Computed values

At the r2SCAN+D3(BJ) level, S at the O position (next to 2 Ta) in TiTa2Ba3O9 (space group P-3m1, No. 164) (sublattice concentration 1/27) shows a DOS near E_F (about ±0.4 eV) of 0.252 states/eV per atom.

According to r2SCAN+SOC, AcAt3 (space group P63/m, No. 176) has a hole conductivity effective mass (directional harmonic mean) of 0.410 m0.

At the MACE-MPA-0 (machine-learned potential) level, a neutral Cl vacancy in ReOCl4 (space group I4) (30-atom cell, from the pure elements) (remark: doubtful: it includes the strain energy of another functional's geometry) shows a formation energy of 1.13 eV.

At the HSE06 hybrid DFT level, PdKCsH4 (space group I-4m2, No. 119) shows an effective mass of electrons of 0.84 m0.

According to r2SCAN meta-GGA, GaAlPAs (space group I-4m2, No. 119) has a cell volume per atom of 17.5 Å³ per atom.

According to DFT (PBEsol), BiInTe(010) (space group Pnma, No. 62) (film thickness 6.7 Å) has a surface energy per unit area of 0.50 J/m2.

According to HSEsol, Ti5Rh4Pt (space group P4/mmm) has a DOS near E_F (about ±0.2 eV) of 0.689 states/eV per atom.

According to DFT (PBEsol), Zn2BaSb2(100) (space group P4/nmm, No. 129) (film thickness 12.6 Å) has a workfunction of 3.73 eV.

According to DFT (PBEsol), In at the Ge position in TaZr5Ge4 (space group P4/m, No. 83) (sublattice concentration 1/12) has a DOS near E_F (about ±0.4 eV) of 0.645 states/eV per atom.

According to r2SCAN meta-GGA, a neutral N-on-C antisite defect in Nb3CN2 (space group Cmc21, No. 36) (24-site supercell, all Δμ = 0 relative to the elemental phases) has a formation energy of -1.40 eV.

According to HSE06 hybrid DFT, Sr3AsSb(100) (space group Pmmn, No. 59) (film thickness 4.7 Å) has a calculated band gap of 0.50 eV.

At the vdW-DF2 level, Co substituting for Cu in Ag2CuSnSe4 (space group I-4) (1 in 4) shows a DOS near E_F (about ±0.4 eV) of 0.495 states/eV per atom, a spin polarisation in the vicinity of the Fermi level of 4.32 %, a total spin moment per cell of 2.601 μB and a largest local spin magnetic moment μ_spin of 1.959 μB.